Relaxed structures from a DFT study of Be on Ga's site next to S on N's site in GaN (P63mc)

They can include metastable forms and reference structures, such as a clean host or a free molecule. Learned potentials proposed many of the starting structures, and made any amorphous part.

A periodic cell (BeGa77N77S), relaxed in HSE06:
156
Lattice="11.1469 -2.7582 5.178 -1.5924 -8.2745 10.356 6.3697 -5.5163 -10.356" pbc="T T T"
N 7.971 -6.452 -8.401
Ga 6.373 -7.354 -7.778
N 9.565 -7.358 -5.812
N 6.377 -7.346 -5.826
N 12.769 -7.349 -5.808
N 4.776 -4.599 -5.822
Ga 6.392 -9.182 -5.224
Ga 4.783 -6.434 -5.189
Ga 7.971 -6.432 -5.187
Ga 11.163 -6.441 -5.179
N 6.393 -9.178 -3.27
N 9.556 -9.194 -3.226
N 12.738 -9.194 -3.228
N 15.922 -9.208 -3.225
N 4.779 -6.439 -3.227
N 7.966 -6.433 -3.229
N 11.15 -6.436 -3.224
N 3.184 -3.679 -3.225
N 6.366 -3.677 -3.23
Ga 4.775 -10.118 -2.863
Ga 7.966 -10.114 -2.592
Ga 11.15 -10.113 -2.591
Ga 14.332 -10.111 -2.599
Ga 9.558 -7.354 -2.592
Ga 12.745 -7.355 -2.593
Ga 15.943 -7.358 -2.611
Ga 6.375 -7.349 -2.6
Ga 4.777 -4.596 -2.591
Ga 7.96 -4.593 -2.593
N 6.274 -12.872 -0.581
S 4.777 -10.263 -0.609
N 8.011 -10.11 -0.636
N 11.167 -10.118 -0.639
N 14.335 -10.104 -0.648
N 9.561 -7.351 -0.635
N 12.74 -7.353 -0.637
N 3.166 -7.322 -0.641
N 6.393 -7.319 -0.639
N 4.779 -4.598 -0.636
N 7.968 -4.577 -0.638
N 11.146 -4.59 -0.632
N 3.186 -1.841 -0.638
Ga 7.894 -11.965 0.004
Ga 11.125 -11.958 -0.005
Ga 14.303 -11.942 -0.049
Ga 9.597 -9.194 0.002
Ga 12.748 -9.19 -0.003
Ga 4.778 -6.431 0.008
Ga 7.987 -6.399 0.003
Ga 11.153 -6.43 0
Ga 14.335 -6.441 -0.001
Ga 3.186 -3.673 -0.002
Ga 6.368 -3.671 0.002
Ga 1.587 -0.92 -0.001
Be 4.776 -12.273 0.118
Ga 6.563 -9.086 0.078
N 4.775 -12.003 1.864
N 11.14 -11.953 1.949
N 14.304 -11.937 1.905
N 1.593 -6.437 1.948
N 9.562 -14.715 1.955
N 7.955 -11.953 1.957
N 3.159 -9.182 1.989
N 6.391 -9.181 1.989
N 9.559 -9.193 1.955
N 12.739 -9.192 1.952
N 4.777 -6.439 1.958
N 7.964 -6.431 1.956
N 11.145 -6.435 1.951
N 3.189 -3.683 1.951
N 6.373 -3.676 1.955
N 9.558 -3.667 1.962
Ga 4.775 -10.168 2.526
Ga 6.348 -12.875 2.564
Ga 9.544 -12.875 2.581
Ga 12.731 -12.873 2.582
Ga 7.977 -10.126 2.607
Ga 11.149 -10.116 2.589
Ga 14.33 -10.109 2.578
Ga 9.556 -7.354 2.592
Ga 12.738 -7.35 2.586
Ga 3.183 -7.342 2.616
Ga 6.371 -7.34 2.614
Ga 1.598 -4.6 2.583
Ga 4.782 -4.593 2.59
Ga 7.969 -4.589 2.595
Ga 11.146 -4.597 2.596
Ga 3.19 -1.842 2.589
Ga 6.382 -1.836 2.596
N 6.361 -12.874 4.53
N 9.533 -12.879 4.534
N 12.69 -12.87 4.538
N 4.772 -10.124 4.502
N 11.141 -10.114 4.544
N 9.55 -7.358 4.544
N 12.735 -7.342 4.539
N 1.604 -4.605 4.535
N 4.783 -4.595 4.543
N 7.965 -4.6 4.545
N 11.146 -4.612 4.544
N 14.424 -15.628 4.595
N 1.585 -10.115 4.556
N 7.961 -10.118 4.551
N 6.365 -7.351 4.556
N 3.181 -7.35 4.56
Ga 12.805 -14.723 5.184
Ga 4.773 -11.954 5.167
Ga 7.946 -11.962 5.172
Ga 11.101 -11.959 5.177
Ga 3.189 -9.2 5.168
Ga 6.356 -9.202 5.159
Ga 9.548 -9.194 5.181
Ga 12.718 -9.163 5.175
Ga 1.581 -6.439 5.194
Ga 4.773 -6.43 5.188
Ga 7.961 -6.435 5.183
Ga 11.14 -6.434 5.179
Ga 3.191 -3.678 5.177
Ga 6.378 -3.673 5.176
Ga 9.563 -3.674 5.177
Ga 14.137 -11.847 5.257
N 12.743 -14.71 7.137
N 7.958 -11.957 7.124
N 11.138 -11.957 7.128
N 3.183 -9.194 7.125
N 6.358 -9.2 7.114
N 9.552 -9.197 7.132
N 4.764 -6.436 7.137
N 7.954 -6.441 7.136
N 11.146 -6.444 7.134
N 1.567 -6.438 7.151
Ga 7.95 -10.118 7.749
Ga 9.547 -12.872 7.771
Ga 12.72 -12.883 7.789
Ga 1.589 -10.11 7.766
Ga 4.772 -10.113 7.767
Ga 11.149 -10.119 7.757
Ga -0.034 -7.35 7.825
Ga 3.168 -7.357 7.773
Ga 6.356 -7.365 7.756
Ga 9.551 -7.357 7.762
N 4.776 -10.108 9.722
N 7.951 -10.115 9.697
N 11.156 -10.121 9.703
N 3.152 -7.351 9.725
N 6.349 -7.364 9.709
N 9.552 -7.354 9.722
Ga 9.553 -9.223 10.306
Ga 7.965 -11.939 10.366
Ga 11.145 -11.948 10.371
Ga 3.179 -9.191 10.357
Ga 6.373 -9.198 10.364
N 9.553 -9.222 12.242
N 11.143 -11.944 12.322
N 6.39 -9.197 12.323
Ga 7.992 -10.106 13.001

A periodic cell (BeGa77N77S), relaxed in DD-r2SCAN (18.4% exact exchange):
156
Lattice="11.0986 -2.7462 5.1569 -1.5855 -8.2385 10.3138 6.342 -5.4924 -10.3138" pbc="T T T"
N 7.937 -6.424 -8.366
Ga 6.345 -7.322 -7.746
N 6.349 -7.314 -5.802
N 9.524 -7.326 -5.788
N 12.713 -7.317 -5.784
N 4.756 -4.579 -5.797
Ga 6.365 -9.141 -5.202
Ga 4.762 -6.406 -5.166
Ga 7.937 -6.404 -5.165
Ga 11.115 -6.413 -5.157
N 6.367 -9.137 -3.257
N 9.516 -9.154 -3.212
N 12.683 -9.153 -3.214
N 15.853 -9.167 -3.211
N 4.758 -6.411 -3.213
N 7.932 -6.405 -3.215
N 11.102 -6.407 -3.211
N 3.171 -3.663 -3.211
N 6.339 -3.661 -3.216
Ga 4.755 -10.074 -2.852
Ga 7.933 -10.069 -2.58
Ga 11.102 -10.069 -2.579
Ga 14.27 -10.066 -2.587
Ga 6.349 -7.317 -2.588
Ga 9.517 -7.321 -2.58
Ga 12.69 -7.323 -2.581
Ga 15.873 -7.326 -2.598
Ga 4.757 -4.576 -2.579
Ga 7.926 -4.573 -2.581
N 6.251 -12.818 -0.58
S 4.757 -10.21 -0.609
N 7.977 -10.066 -0.633
N 11.12 -10.074 -0.635
N 14.273 -10.06 -0.644
N 3.152 -7.289 -0.637
N 6.366 -7.286 -0.636
N 9.52 -7.319 -0.632
N 12.685 -7.321 -0.634
N 4.759 -4.578 -0.632
N 7.934 -4.557 -0.635
N 11.098 -4.57 -0.628
N 3.173 -1.833 -0.634
Ga 7.861 -11.913 0.005
Ga 11.077 -11.906 -0.004
Ga 14.241 -11.889 -0.048
Ga 9.557 -9.154 0.003
Ga 12.693 -9.15 -0.001
Ga 4.758 -6.403 0.009
Ga 7.954 -6.371 0.004
Ga 11.105 -6.401 0.001
Ga 14.273 -6.412 0
Ga 3.173 -3.658 -0.001
Ga 6.341 -3.655 0.003
Ga 1.581 -0.917 0
Be 4.755 -12.22 0.119
Ga 6.536 -9.045 0.08
N 9.521 -14.651 1.947
N 4.755 -11.951 1.862
N 7.921 -11.901 1.949
N 11.091 -11.901 1.942
N 14.242 -11.884 1.897
N 9.518 -9.153 1.948
N 12.683 -9.151 1.945
N 1.587 -6.409 1.941
N 7.93 -6.403 1.948
N 11.097 -6.407 1.944
N 3.176 -3.666 1.943
N 6.346 -3.66 1.948
N 3.146 -9.142 1.983
N 6.364 -9.141 1.982
N 4.756 -6.41 1.951
N 9.517 -3.652 1.955
Ga 4.754 -10.123 2.519
Ga 6.322 -12.819 2.556
Ga 9.503 -12.819 2.571
Ga 12.676 -12.817 2.573
Ga 7.943 -10.082 2.598
Ga 11.101 -10.072 2.58
Ga 14.268 -10.065 2.569
Ga 3.17 -7.31 2.607
Ga 6.343 -7.308 2.605
Ga 9.515 -7.321 2.582
Ga 12.683 -7.318 2.577
Ga 1.591 -4.579 2.574
Ga 4.761 -4.573 2.581
Ga 7.935 -4.569 2.586
Ga 11.098 -4.577 2.586
Ga 3.177 -1.834 2.58
Ga 6.355 -1.828 2.586
N 6.334 -12.818 4.513
N 9.491 -12.823 4.517
N 12.635 -12.814 4.521
N 1.579 -10.071 4.538
N 4.751 -10.08 4.486
N 7.927 -10.074 4.533
N 11.093 -10.07 4.526
N 3.167 -7.318 4.542
N 6.337 -7.319 4.538
N 9.508 -7.326 4.527
N 12.679 -7.31 4.521
N 1.598 -4.585 4.517
N 4.763 -4.575 4.525
N 7.93 -4.581 4.527
N 11.098 -4.592 4.527
N 14.358 -15.562 4.576
Ga 4.753 -11.902 5.147
Ga 3.176 -9.16 5.149
Ga 6.329 -9.162 5.14
Ga 12.748 -14.658 5.164
Ga 7.912 -11.91 5.152
Ga 11.052 -11.907 5.157
Ga 14.075 -11.794 5.237
Ga 9.506 -9.153 5.161
Ga 12.662 -9.123 5.156
Ga 1.575 -6.411 5.174
Ga 4.753 -6.402 5.169
Ga 7.926 -6.407 5.164
Ga 11.092 -6.406 5.16
Ga 3.178 -3.662 5.157
Ga 6.35 -3.657 5.156
Ga 9.52 -3.659 5.157
N 12.688 -14.646 7.109
N 7.924 -11.905 7.096
N 11.09 -11.905 7.1
N 3.17 -9.154 7.098
N 6.331 -9.159 7.086
N 9.511 -9.157 7.104
N 1.561 -6.41 7.122
N 4.744 -6.408 7.109
N 7.92 -6.413 7.108
N 11.098 -6.415 7.106
Ga 9.506 -12.816 7.741
Ga 1.583 -10.066 7.736
Ga 4.751 -10.069 7.737
Ga 7.916 -10.074 7.718
Ga 11.101 -10.075 7.727
Ga 3.154 -7.325 7.742
Ga 6.328 -7.332 7.726
Ga 9.51 -7.325 7.732
Ga 12.665 -12.827 7.759
Ga -0.033 -7.319 7.793
N 4.755 -10.064 9.684
N 7.917 -10.071 9.658
N 11.108 -10.077 9.664
N 3.139 -7.319 9.687
N 6.322 -7.332 9.67
N 9.511 -7.322 9.684
Ga 7.931 -11.886 10.324
Ga 11.097 -11.897 10.33
Ga 3.166 -9.151 10.316
Ga 6.345 -9.158 10.323
Ga 9.512 -9.183 10.265
N 9.512 -9.182 12.192
N 11.095 -11.893 12.272
N 6.362 -9.157 12.273
Ga 7.957 -10.062 12.948

A periodic cell (BeGa77N77S), relaxed in r2SCAN:
156
Lattice="11.1433 -2.7573 5.1844 -1.5919 -8.2718 10.3687 6.3676 -5.5145 -10.3687" pbc="T T T"
N 7.969 -6.449 -8.412
Ga 6.371 -7.352 -7.786
N 9.562 -7.355 -5.82
N 6.375 -7.344 -5.833
N 12.765 -7.346 -5.815
N 4.775 -4.597 -5.828
Ga 6.39 -9.179 -5.229
Ga 4.781 -6.432 -5.192
Ga 7.969 -6.43 -5.191
Ga 11.16 -6.439 -5.183
N 6.392 -9.174 -3.275
N 9.554 -9.191 -3.23
N 12.734 -9.191 -3.232
N 15.917 -9.204 -3.229
N 4.777 -6.436 -3.231
N 7.964 -6.431 -3.233
N 11.147 -6.433 -3.228
N 3.184 -3.678 -3.229
N 6.365 -3.676 -3.234
Ga 4.774 -10.115 -2.862
Ga 7.965 -10.11 -2.593
Ga 11.147 -10.11 -2.592
Ga 14.328 -10.107 -2.6
Ga 9.556 -7.351 -2.593
Ga 12.741 -7.352 -2.594
Ga 15.938 -7.355 -2.611
Ga 6.374 -7.347 -2.601
Ga 4.776 -4.594 -2.592
Ga 7.958 -4.591 -2.594
N 6.272 -12.867 -0.582
S 4.776 -10.252 -0.612
N 8.009 -10.108 -0.637
N 11.164 -10.114 -0.64
N 14.331 -10.1 -0.649
N 12.737 -7.351 -0.638
N 3.165 -7.318 -0.642
N 6.392 -7.315 -0.64
N 9.558 -7.349 -0.636
N 4.778 -4.597 -0.637
N 7.966 -4.575 -0.639
N 11.143 -4.589 -0.632
N 3.186 -1.84 -0.639
Ga 7.892 -11.962 0.006
Ga 11.122 -11.954 -0.003
Ga 14.299 -11.938 -0.047
Ga 9.595 -9.191 0.004
Ga 12.744 -9.187 -0.001
Ga 4.777 -6.429 0.01
Ga 7.986 -6.397 0.005
Ga 11.15 -6.427 0.002
Ga 14.331 -6.438 0.001
Ga 3.185 -3.672 0
Ga 6.367 -3.67 0.004
Ga 1.588 -0.92 0.001
Be 4.774 -12.266 0.118
Ga 6.562 -9.082 0.081
N 4.774 -12 1.865
N 14.299 -11.932 1.907
N 9.559 -14.71 1.957
N 7.952 -11.949 1.959
N 11.136 -11.949 1.951
N 3.158 -9.179 1.992
N 6.389 -9.178 1.992
N 9.557 -9.19 1.957
N 12.735 -9.188 1.954
N 1.593 -6.435 1.95
N 4.776 -6.436 1.961
N 7.961 -6.428 1.958
N 11.142 -6.433 1.954
N 3.188 -3.681 1.953
N 6.371 -3.675 1.957
N 9.555 -3.666 1.964
Ga 4.773 -10.166 2.532
Ga 6.346 -12.871 2.571
Ga 9.541 -12.871 2.586
Ga 12.727 -12.868 2.587
Ga 7.975 -10.122 2.612
Ga 11.146 -10.112 2.594
Ga 14.326 -10.106 2.583
Ga 9.553 -7.351 2.597
Ga 3.183 -7.34 2.622
Ga 6.369 -7.338 2.619
Ga 12.734 -7.348 2.591
Ga 1.597 -4.598 2.589
Ga 4.781 -4.592 2.596
Ga 7.966 -4.587 2.6
Ga 11.143 -4.596 2.601
Ga 3.189 -1.841 2.594
Ga 6.38 -1.835 2.601
N 6.359 -12.869 4.537
N 9.529 -12.875 4.54
N 12.686 -12.866 4.544
N 4.771 -10.121 4.508
N 11.137 -10.111 4.549
N 9.547 -7.356 4.55
N 12.731 -7.339 4.544
N 1.604 -4.604 4.54
N 4.782 -4.593 4.548
N 11.143 -4.61 4.55
N 14.42 -15.622 4.601
N 1.585 -10.112 4.561
N 7.959 -10.115 4.556
N 3.18 -7.347 4.565
N 6.363 -7.349 4.561
N 7.962 -4.599 4.55
Ga 12.8 -14.719 5.192
Ga 4.772 -11.95 5.176
Ga 7.944 -11.958 5.181
Ga 11.097 -11.955 5.185
Ga 3.189 -9.197 5.177
Ga 6.354 -9.199 5.168
Ga 9.545 -9.19 5.189
Ga 12.713 -9.16 5.184
Ga 1.581 -6.437 5.203
Ga 4.772 -6.428 5.197
Ga 7.958 -6.433 5.192
Ga 11.137 -6.432 5.188
Ga 3.191 -3.677 5.186
Ga 6.376 -3.671 5.184
Ga 9.559 -3.673 5.185
Ga 14.132 -11.842 5.266
N 12.74 -14.706 7.146
N 7.956 -11.953 7.133
N 11.135 -11.953 7.137
N 3.183 -9.191 7.134
N 6.357 -9.197 7.123
N 9.549 -9.194 7.141
N 4.763 -6.434 7.146
N 7.952 -6.439 7.145
N 11.143 -6.441 7.143
N 1.568 -6.436 7.159
Ga 9.544 -12.868 7.783
Ga 12.715 -12.879 7.801
Ga 1.589 -10.107 7.778
Ga 4.771 -10.11 7.779
Ga 7.948 -10.114 7.761
Ga 11.146 -10.115 7.769
Ga 3.167 -7.354 7.784
Ga 6.354 -7.362 7.768
Ga 9.548 -7.354 7.773
Ga -0.033 -7.348 7.837
N 4.775 -10.105 9.734
N 7.949 -10.112 9.709
N 11.153 -10.118 9.715
N 6.347 -7.362 9.721
N 9.55 -7.351 9.733
N 3.152 -7.348 9.737
Ga 9.55 -9.219 10.322
Ga 7.963 -11.934 10.381
Ga 11.142 -11.945 10.386
Ga 3.179 -9.188 10.372
Ga 6.371 -9.195 10.379
N 11.14 -11.94 12.337
N 6.388 -9.194 12.338
N 9.55 -9.219 12.258
Ga 7.989 -10.103 13.019
